At the HSE06 level, a Cd-for-Al substitution (Cd_Al) in corundum (Al2O3) (charge +1, spin 1, about C3 symmetry, nucleus: O with 4 Al at 1.86 to 1.98 Å, 2.6 Å from the atom with the most spin, mean of 3 alike) shows a ¹⁷O isotropic hyperfine coupling constant of -2.41 MHz, an anisotropic ¹⁷O hyperfine coupling constant b (A∥ = a + 2b) of -3.12 MHz, a nuclear quadrupole coupling constant of ¹⁷O of 1.97 MHz, an EFG asymmetry parameter η of 0.62, a local spin population from Voronoi analysis of 0.035 electrons and an integrated s spin density inside the atomic PAW sphere of 0.001 electrons. At the r2SCAN level, H in an interstitial position complexed with a Ge-for-Y substitution (H_i–Ge_Y) in cubic Y2O3 (Ia-3, no. 206) (ground-state structure at each charge state q) (remark: not checked against measurements) shows a relaxation volume of the defect with charge 0 of 7.0 Å³, a lowest (most negative or least positive) strain derivative of the formation energy among defect orientations, (001) biaxial tension, q = 0 of -92 meV/%, a maximum dE_f/dε over defect orientations for biaxial tensile strain in the (001) plane, charge state 0 of -16 meV/%, a rate of change of the formation energy with uniaxial-stress tensile strain along [110], q = 0, lowest value over orientations of -41 meV/% and a maximum ∂E_form/∂ε over orientations, uniaxial tension along [110] with lateral relaxation, charge state 0 of 9 meV/%. According to r2SCAN, an In atom (bonded to 6 O; 2.71 Å from the defect) at interstitial H (charge +1; as a hydroxyl; nearest metals In at 2.7 Å, Zn at 2.9 Å, In at 3.0 Å, Zn at 3.0 Å and In at 3.0 Å) in amorphous In-Ga-Zn-O (In:Ga:Zn = 2:2:1) (remark: not checked against measurements; a learned potential made the glass; includes a lasting rearrangement of the glass; without the cell's charged background, about 0.2 eV higher per unit of positive charge; with the core hole its sign may differ) has an initial-state In 1s binding energy relative to the average for indium in the defect-free film of 0.10 eV and an In 1s BE shift (initial state only, same atom, defective minus pristine) of 0.23 eV. At the B3LYP-D4/C-PCM with 12 explicit outer waters level, [Ca(C4H5O6)(H2O)7]⁺ dissolved in water (square antiprismatic, singlet, ligand bound by 1 carboxyl O, protonated at alcohol O ×2 and carboxyl O; ligand, in any protonation state: L-tartrate) shows a mean calcium–carboxyl oxygen bond length of 2.420 angstrom, an average Ca–OH₂ bond length of 2.515 angstrom, a total number of HBs donated to the outer solvating waters of 12 and a no. of H-bonds accepted from outer H₂O of 6. At the rev-vdW-DF2 level, the bond-breaking step HCOOH* → HCOO* + H* on bromine-precovered molybdenum (321), 6.3 Br nm⁻² (A = 1.11 nm²) (remark: this method missed its lab check on clean surfaces' barriers; any barrier to entering the layer is left out) shows an Ea,app (from the gas-phase reactant) of -0.58 eV. According to PBEsol, the band of the Ga-O stretch of O bonded to two Ga and In (one mode per cell) at the reacting site before the step O-GaMe2* + H2O → O-GaMe(OH)* + CH4 (earlier: GaMe3 binds at O-H and loses Me as CH4) on a-InGaZnO4 (6.9 OH/nm²) (simulation cell of 1.2 nm²) (remark: not checked against measurements; one small patch, and a learned potential made the glass; noisy force constants; rough, from few k-points) has an in-plane infrared intensity Ix + Iy per cell of 340 km/mol. According to HSE06, interstitial Ag in 4H-SiC (P63mc) (4H polytype, charge 0, spin 1/2, about Cs symmetry, nucleus: Si with 4 C at 1.87 to 1.90 Å and 1 Si at 2.55 Å, 2.55 Å from the atom with the most spin, mean of 2 alike) (remark: this charge is never the stable one; the isotropic part lacks core polarization) has a ²⁹Si isotropic hyperfine coupling constant of -30.1 MHz and an axial component b of the ²⁹Si hyperfine tensor (A∥ = a + 2b) of -0.43 MHz. According to r2SCAN, diffusion of the interstitial O along the Σ3 (111)[1-10] symmetric tilt grain boundary in CsCl-type RhAl (remark: not checked against measurements) has a migration barrier in the easiest direction minus the bulk's, plus the segregation energy of -1.17 eV. According to PBEsol on HSE06 geometries, an Au-for-In substitution (Au_In) in zinc-blende InP (F-43m, no. 216) (charge +1, spin 3/2, about Td symmetry, nucleus: P with 4 In at 2.56 to 2.57 Å, 6.42 Å from the atom with the most spin, mean of 12 alike) (remark: the ground state is unsure; a mean over unlike nuclei or directions; not a gapped ground state in this method; the isotropic part lacks core polarization; in a test radical the isotropic part was over 25% off the all-electron value) has a ³¹P isotropic hyperfine interaction a_iso of 7.67 MHz and an axial hyperfine parameter b of phosphorus-31 (with A∥ = a + 2b) of 4.12 MHz. According to PBEsol on r2SCAN geometries, Sb on Al's site in ScAl (Pm-3m) (remark: not checked against measurements) has a solution energy of Sb relative to bulk Sb and bulk Al of 0.13 eV. According to harmonic transition-state theory on r2SCAN+rVV10//rev-vdW-DF2, the reaction IrH(PF3)4* → IrH(PF3)3* + PF3* on Ir(111) precovered with 5.0 P per nm² (1.61 nm² cell) (remark: the same calculation in rev-vdW-DF2 missed its lab check on clean surfaces' barriers; the surface itself rearranges; the layer rearranges into a higher form than its reference, and a lower one may exist) has a log10 of the reverse rate constant in s⁻¹ at 300 °C, per site at unit coverages of -7.1. At the r2SCAN+rVV10 level, tetragonal P4mm BaTiO3 (001) grown on a SrO-terminated SrRuO3(001) bottom electrode and capped with an Au(001) top electrode, in short circuit (thickness 17 cation planes, TiO2 ending, SrRuO3 (cubic perovskite) and Au (fcc) strained to fit the film, abrupt monodomain, downward polarization) (remark: not checked against measurements; sensitive to the k-mesh; a band edge is near the Fermi level in r2SCAN+rVV10, so carriers may spill into the film) shows an Ez in the film (+z along the out-of-plane polarization) of 0.0 MV/cm. At the r2SCAN+rVV10 level, a surface Ge atom (bonded to 3 Ge, and to C of the adsorbate; 0.5 Å below the adsorbate-free surface's top heavy atom) beside intact adsorbed RuCp2 on clean Ge(100)-p(2×2) surface with asymmetric dimers (surface coverage 0.78 nm⁻²) (remark: partly dissociated, with a bond stretched by over 18%) shows a length of the Ge–Ge bond of 2.44 angstrom and a Ge–C(ads) bond length of 1.97 angstrom. According to HSE06, V_O + N near the interface of a-HfO2 on a-InGa3Zn2O8 (z = 1.4 Å into amorphous InGa3Zn2O8, with z = 0 at interface 1) (remark: one site in one model) has a net magnetic moment (spin only) in charge state 0 of 1 μ_B, a closest-neighbor bond length of the N atom, to Ga, charge state 0 of 1.889 angstrom, an intrinsic atomic orbital charge, N atom, q = 0 of -0.65 e and a largest atomic Hirshfeld spin population, on N, charge state 0 of 0.77 μ_B. According to PBEsol, a 6-atom Sn cluster on bare C54-TiSi2(001) (lowest form found, unreacted with the surface) (remark: the same calculation in r2SCAN+rVV10 missed its lab check; the program warned about an electronic state; the thin slab distorts; the surface is metastable, as it has a lower form) has a cohesive energy per atom of the adsorbed cluster, including its bonding to the surface, vs. free atoms (positive = bound) of 4.16 eV. According to r2SCAN+rVV10, the band of the C-C stretch of CH3 bonded to C (mixed with the rock of CH3 bonded to C; the higher in wavenumber of 2 such; one mode per cell) at the reacting site after the step O-H* + Ru(EtCp)(dmpd) → O-Ru(EtCp)* + Hdmpd (dmpd = 2,4-dimethylpentadienyl) on HfO2(-111) (monoclinic, hydroxylated, terminal OH 2.3/nm², bridging OH 2.3/nm²) (simulation cell of 1.3 nm²) (remark: the product may have lower forms) has a ⟨d⟩ of the stretching bonds of 1.522 angstrom, a longitudinal Cartesian force constant between the bonded atoms of 18.7 eV/Å² and a proportion of the band due to the named motion of 33 %.